Calculated properties

As measured, the interface of CuInS2 with CuInSe2 has a valence band offset of 0.87 eV (in size, core-level XPS). r2SCAN+rVV10 with HSE06 band edges predicts that I-42d CuInSe2(103) on I-42d CuInS2(103), fit 3 (remark: not checked against measurements) has a valence offset (film less substrate) of 0.23 eV and a conduction offset (film less substrate) of -0.22 eV.
HSE06 + spin-orbit coupling gives ZnSe0.125Te0.875/InAs on InAs(110) (remark: this method failed a lab check: barrier for electrons) an electron barrier from the first layer into the second of -1.336 eV.
r2SCAN+rVV10 predicts that the Pnma Cr3C(010)/Fm-3m PbSe(111) interface (remark: this method failed a lab check: work of separation) has a work of separation of 2.80 J/m².
r2SCAN+rVV10 with HSE06 band edges predicts that Cmc21 Zn2PN3(100) on P-3m1 MgI2(0001) has a valence offset (film less substrate) of 1.42 eV and a conduction offset (film less substrate) of 1.49 eV.
r2SCAN+rVV10 predicts that the Pnma LaCrO3(110)/R-3m NaRhO2(0001) interface has a work of separation of 1.38 J/m², a shortest distance across of 2.28 Å and an interface dipole of 1.48 eV.
r2SCAN with HSE06 band edges gives a BiTi/SiO2 gate stack (remark: a learned potential made the glass; doubtful) a hole barrier of 4.971 eV.
r²SCAN predicts that TaB on InP(001) has an interface energy of 1.37 J/m².
r2SCAN+rVV10 predicts that Im-3m Cr(100) on Fm-3m PtSn2(110) has a work of separation of 2.31 J/m², a shortest distance across of 2.64 Å and a contact potential of -0.80 eV.
r2SCAN+rVV10 predicts that Pd(111) on a β-gallia-type Ga2O3(010) substrate (remark: this method failed a lab check: a work of adhesion's change between two substrates) has a work of separation of 1.85 J/m², a work of adhesion (at most twice the metal's surface energy) of 1.85 J/m² and a contact angle of 91 degrees.
r2SCAN+rVV10 predicts that the I4/mcm Fe2B(101)/P-3m1 CaCd2P2(10-11) interface (remark: this method failed a lab check: work of separation) has a work of separation of 1.87 J/m².
dielectric-dependent PBE0 predicts that Ti0.8Ga0.2O1.9/4H-SiC (remark: a learned potential made the glass) has a computed insulator gap of 4.833 eV.
r2SCAN with hybrid band edges gives amorphous Lu2Zr2O7 on SiGe (remark: a learned potential made the glass; this method failed its lab check) an electron barrier of 2.185 eV and a hole barrier of 2.782 eV.
r²SCAN predicts that interstitial H at the Al0.5Ga0.5As/GaAs(001) interface (areal density 1.56 × 10¹⁴ cm⁻²) has a segregation energy (from the interior of GaAs) of -0.07 eV, a segregation energy (from the interior of Al0.5Ga0.5As) of 0.04 eV and a partition energy (inside Al0.5Ga0.5As less inside GaAs) of -0.11 eV.
dielectric-dependent PBE0 gives MgO/In2AsP (remark: a learned potential made the glass; this method failed its lab check) a computed insulator gap of 5.660 eV.
r2SCAN+rVV10 gives the P4/mmm MnPt(001)/Pm-3m Mg3NF3(100) interface (remark: this method failed a lab check: work of separation) a work of separation of 1.77 J/m².
r2SCAN+rVV10 gives the I4/mmm Ba2SnO4(001)/P4/nmm SnO(001) interface a work of separation of 0.27 J/m², a shortest distance across of 3.66 Å and an interface dipole of -0.53 eV.
r2SCAN+rVV10 gives the Ru(10-10)/1L-BiOI contact a unrelaxed work of separation of 0.919 J/m², a spacing of 2.536 Å, a work function of the contact of 4.831 eV and a change of vacuum level on adding the sheet of -0.500 eV.
r2SCAN+rVV10 with HSE06 band edges predicts that C2/m MgV2O6(001) on P3121 Te(10-10) has a valence offset (film less substrate) of -3.26 eV and a conduction offset (film less substrate) of 0.31 eV.
HSE06 with r2SCAN's spin-orbit shift predicts that Mo0.75W0.25Se2 on HfSeS has a computed lower sheet's gap of 1.411 eV and a computed upper sheet's gap of 1.776 eV.
r2SCAN with HSE06 band edges predicts that VNi2 on Si(001) (remark: this method failed its lab check) has an electron barrier of 0.53 eV and a hole barrier of 0.59 eV.
r2SCAN+rVV10 predicts that Cr(110) on an Y2Si2O7(111) substrate (remark: the interface didn't stay intact) has a spacing of 1.24 Å.
r2SCAN+rVV10 predicts that 1L-WSeTe/1L-SnSe2 (remark: unreliable, as it has next to no gap) has a binding energy of 15.62 meV/Å², a spacing of 3.659 Å and an interface dipole of -0.396 eV.
r2SCAN+rVV10 gives the I4/mmm In(101)/P4/nmm LaCuOSe(100) interface a shortest distance across of 2.25 Å and an interface dipole of 0.84 eV.
r2SCAN+rVV10 with HSE06 band edges predicts that Zn(0001) on WO3(001) (monoclinic tungsten trioxide structure) has an electron barrier of 0.37 eV.